YZn(110) (Pm-3m)/BeS(110) (F-43m) by r²SCAN+rVV10 with HSE06 band edges (remark: this method failed a lab check: a barrier's change between two metals on one substrate) -> electron barrier 0.992 eV, hole barrier 3.09 eV